First-principles data

## Si: silicon with 2 B and 1 N added, and 2 Si removed, in charge state −1, structure 2b5979
PBEsol results
energy from the start: -2.01 eV